{"formula": "LiCu2Zn2Al7", "sg": "P4/mmm", "xc": "DFT (r2SCAN)", "formation energy [eV per atom]": -0.1}